DFT results

formula & space group & system & method & result \\
\hline
MgCdHg4S6 & Cm & - & r²SCAN & CBM effective mass 0.10 m0 \\
RbMgAgTe$_2$ & I-4m2 & - & GGA-PBEsol & cell volume per atom 31 Å^3/atom \\
Ni$_8$SnAs$_2$(100) & P-1 & 4.1 Å slab & PET-OMat-S (machine-learned potential) & surface energy 1.3 J/m2 \\
La$_5$Zn$_2$Te & I4/mcm & Te$_{\mathrm{i}}^{×}$ center, supercell size: 32 atoms & HSE & average DOS within approximately ±0.4 eV of the Fermi level 0.741 states/eV per atom \\